RhSrKH6 (F-43m) | r²SCAN+D3(BJ)-ATM | static εr: 7.7
AgCuAl2O4 (P-6m2), -3.6% biaxial strain in the (0001) plane | LDA+U | static εr: 10.0
SnCaBa2Se3S (Pm) | DFT-PBEsol | static εr: 22.8
CaBa4Te5 (I4/mmm) | DFT-PBEsol | static εr: 16.3
CdZn2Mg2O5 (Cm) | DFT-r2SCAN | static εr: 7.9
Ba2Se3 (Cmc2_1) | DFT-r2SCAN | static εr: 21.3
RbLiCdS2 (I-4m2) | DFT-PBEsol | static εr: 11.0
aluminum vanadate (AlVO4) (C2/m) | DFT-PBEsol | static εr: 21.8
Li2PtO3 (C2/m), at 10 GPa | r²SCAN+D3(BJ) | static εr: 12.2
B2PAs (I-42d), uniaxial strain ∥ [110]: -4.5%, transverse dimensions constant | DFT-PBEsol (remark: doubtful) | static εr: 9.9
RhZnScO4 (Imma), biaxially strained by +1.5% in the (100) plane, cell otherwise fixed | DFT-r2SCAN (remark: doubtful) | static εr: 13.9
Sn2ZrHfO8 (Immm) | DFT-PBEsol | static εr: 18.9
PbIn2I6 (R3) | DFT-r2SCAN | static εr: 15.1
CdPb2S2Se (Cm), (001) in-plane biaxial strain of +2% | DFT-r2SCAN | static εr: 40.6
wolframite indium tantalate (P2/c), +4.5% shear deformation between [100] and [010] | DFT-r2SCAN | static εr: 17.0
RaTe3 (P-421m) | DFT-r2SCAN (remark: doubtful) | static εr: 17.0